Simulation summary

NbNi2Ir [Pmmn, No. 59] / PBEsol / current spin polarisation (positive for majority spin) 0.0 % / anisotropy ratio of the plasma frequency (max/min) 1.02